crystal & system & functional & remark & result \\
\hline
amorphous indium-gallium oxide (1:2 In:Ga) & O atom (bonded to 1 In and 2 Ga; 2.95 Å from the defect) (the higher in coupling of 2 such) at an O vacancy holding one H (charge +1; as H on metal; the missing O was bonded to 2 In and 1 Ga; nearest metals Ga at 1.9 Å, In at 2.7 Å, Ga at 3.0 Å, Ga at 3.2 Å and In at 3.2 Å) & LAK on r2SCAN geometries & such values missed their lab check; a learned potential made the glass & NQCC C_Q for ¹⁷O 5.33 MHz \\
amorphous indium gallium zinc oxide with an atomic ratio of In:Ga:Zn = 3:2:1 & O atom (bonded to 2 In and 2 Ga; 3.92 Å from the defect) at interstitial H (charge -1; as a hydroxyl; nearest metals Ga at 2.4 Å, Ga at 2.5 Å, In at 2.6 Å, In at 2.9 Å and Ga at 3.3 Å) & DFT-r2SCAN & such values missed their lab check; a learned potential made the glass; metals trap two of the electrons, and in HSE06 such forms are almost never as stable as charge +1 & NQCC C_Q for ¹⁷O 2.61 MHz; quadrupolar asymmetry parameter η$_{Q}$ 0.26 \\
amorphous indium-gallium oxide (1:5 In:Ga) & O atom (bonded to 3 Ga; 2.95 Å from the defect) at interstitial H (charge +1; as a hydroxyl; nearest metals Ga at 2.4 Å, Ga at 2.5 Å, Ga at 2.6 Å, In at 2.8 Å and Ga at 2.8 Å) & DFT-r2SCAN & such values missed their lab check; a learned potential made the glass & NQCC C_Q for ¹⁷O 5.46 MHz; quadrupolar asymmetry parameter η$_{Q}$ 0.17 \\
amorphous indium-zinc oxide (2:1 In:Zn) & O atom (bonded to 3 In at 2.09 to 2.11 Å), defect-free, quenched sample 4 & r2SCAN with semicore states & such values missed their lab check; a learned potential made the glass & NQCC C_Q for ¹⁷O 4.46 MHz \\
amorphous gallium-zinc oxide (5:1 Ga:Zn) & O atom (bonded to 3 Ga; 3.60 Å from the defect) at an O vacancy (charge +2; the missing O was bonded to 4 Ga; nearest metals Ga at 2.0 Å, Ga at 2.1 Å, Ga at 2.3 Å, Ga at 2.4 Å and Ga at 3.6 Å) & DFT-r2SCAN & such values missed their lab check; a learned potential made the glass & NQCC C_Q for ¹⁷O 4.88 MHz; quadrupolar asymmetry parameter η$_{Q}$ 0.29 \\
amorphous InGaZnO4 & O atom (bonded to 2 In, 1 Ga and 1 Zn; 3.89 Å from the defect) at an O vacancy holding one H (charge -1; as H on metal; the missing O was bonded to 2 In and 1 Zn; nearest metals In at 1.8 Å, In at 1.9 Å, Zn at 2.2 Å, Ga at 2.8 Å and Ga at 3.0 Å) & DFT-r2SCAN & such values missed their lab check; a learned potential made the glass; the structure isn't a minimum in HSE06; it may ionize in a larger cell; metals trap two of the electrons, and in HSE06 such forms are almost never as stable as charge +1 & NQCC C_Q for ¹⁷O -2.87 MHz; quadrupolar asymmetry parameter η$_{Q}$ 0.62 \\
amorphous indium gallium zinc oxide with an atomic ratio of In:Ga:Zn = 2:3:1 & O atom (bonded to 1 In, 1 Ga and 1 Zn at 1.82 to 2.05 Å), defect-free, quenched sample 4 & r2SCAN with semicore states & such values missed their lab check; a learned potential made the glass & NQCC C_Q for ¹⁷O -5.45 MHz \\
amorphous indium-zinc oxide (1:2 In:Zn) & O atom (bonded to 4 Zn; 3.22 Å from the defect) at interstitial H (charge -1; as a hydroxyl; nearest metals Zn at 2.5 Å, Zn at 2.5 Å, In at 2.7 Å, In at 2.9 Å and Zn at 3.0 Å) & LAK on r2SCAN geometries & such values missed their lab check; a learned potential made the glass; it may ionize in a larger cell; metals trap two of the electrons, and in HSE06 such forms are almost never as stable as charge +1; includes a lasting rearrangement of the glass & NQCC C_Q for ¹⁷O 2.41 MHz \\
amorphous gallium-zinc oxide (1:1 Ga:Zn) & O atom (bonded to 1 Ga and 2 Zn; 3.73 Å from the defect) at an O vacancy (charge 0; the missing O was bonded to 1 Ga and 3 Zn; nearest metals Zn at 1.5 Å, Zn at 1.6 Å, Zn at 1.9 Å, Ga at 1.9 Å and Zn at 3.7 Å) & DFT-r2SCAN & such values missed their lab check; a learned potential made the glass & NQCC C_Q for ¹⁷O 5.89 MHz; quadrupolar asymmetry parameter η$_{Q}$ 0.53 \\
amorphous indium-zinc oxide (5:1 In:Zn) & O atom (neighbours In at 2.11 Å (which has 5 O), In at 2.12 Å (6 O), In at 2.13 Å (4 O); 2.41 Å from the defect) at an O vacancy (charge +2; the missing O was bonded to 4 In; nearest metals In at 2.4 Å, In at 2.4 Å, In at 2.6 Å, In at 2.7 Å and In at 3.6 Å) & DFT-r2SCAN & such values missed their lab check; a learned potential made the glass; the sign means little, as η is near 1 & NQCC C_Q for ¹⁷O -2.80 MHz; quadrupolar asymmetry parameter η$_{Q}$ 0.86 \\
amorphous indium gallium zinc oxide with an atomic ratio of In:Ga:Zn = 2:1:3 & O atom (bonded to 4 Zn; 2.67 Å from the defect) at interstitial H (charge -1; as H on metal; nearest metals Zn at 1.7 Å, Zn at 1.8 Å, Zn at 1.9 Å, Ga at 3.5 Å and In at 3.5 Å) & DFT-r2SCAN & such values missed their lab check; a learned potential made the glass; usually not the lowest form at this charge; includes a lasting rearrangement of the glass; the sign means little, as η is near 1 & NQCC C_Q for ¹⁷O 2.07 MHz; quadrupolar asymmetry parameter η$_{Q}$ 0.91 \\
amorphous indium gallium zinc oxide with an atomic ratio of In:Ga:Zn = 2:1:2 & O atom (bonded to 2 In and 1 Zn; to 3 In and 1 Zn without the defect; 3.62 Å from the defect) at an O vacancy (charge 0; the missing O was bonded to 2 In and 2 Ga; nearest metals In at 1.9 Å, Ga at 2.1 Å, Ga at 2.2 Å, In at 2.4 Å and Zn at 2.9 Å) & LAK on r2SCAN geometries & such values missed their lab check; a learned potential made the glass; it may ionize in a larger cell & NQCC C_Q for ¹⁷O 4.63 MHz \\
amorphous form of Ga$_{2}$O$_{3}$ & O atom (bonded to 3 Ga; 2.90 Å from the defect) at interstitial H (charge -1; as a hydroxyl; nearest metals Ga at 2.5 Å, Ga at 2.5 Å, Ga at 2.7 Å, Ga at 3.2 Å and Ga at 3.2 Å) & LAK on r2SCAN geometries & such values missed their lab check; a learned potential made the glass; metals trap two of the electrons & NQCC C_Q for ¹⁷O 5.37 MHz \\
amorphous indium-gallium oxide (2:1 In:Ga) & O atom (bonded to 3 In; 3.58 Å from the defect) at interstitial H (charge -1; as a hydroxyl; nearest metals Ga at 2.4 Å, In at 2.5 Å, In at 2.7 Å, In at 2.9 Å and In at 3.0 Å) & LAK on r2SCAN geometries & such values missed their lab check; a learned potential made the glass; the structure isn't a minimum in HSE06; it may ionize in a larger cell; metals trap two of the electrons, and in HSE06 such forms are almost never as stable as charge +1 & NQCC C_Q for ¹⁷O 2.80 MHz \\
amorphous indium gallium zinc oxide with an atomic ratio of In:Ga:Zn = 4:1:1 & O atom (bonded to 3 In and 1 Zn at 2.07 to 2.48 Å), defect-free, quenched sample 6 & r2SCAN with semicore states & such values missed their lab check; a learned potential made the glass & NQCC C_Q for ¹⁷O -3.36 MHz \\
amorphous In-Ga-Zn oxide (In:Ga:Zn = 1:4:1) & O atom (bonded to 1 In, 2 Ga and 1 Zn at 1.93 to 2.27 Å), defect-free, quenched sample 4 & r2SCAN with semicore states & such values missed their lab check; a learned potential made the glass & NQCC C_Q for ¹⁷O 2.38 MHz \\